DFT results

Within HSE06 on r²SCAN geometries, an O atom (bonded to 2 In and 2 Zn; 3.53 Å from the defect) at interstitial H (charge +1; as a hydroxyl; nearest metals Zn at 2.4 Å, Zn at 2.6 Å, In at 2.7 Å, In at 2.9 Å and In at 2.9 Å) in amorphous InZnO_x (In/Zn = 2/1) (remark: such values missed their lab check; a learned potential made the glass; the sign means little, as η is near 1) is found to have a quadrupole coupling C_Q of ¹⁷O of 3.43 MHz.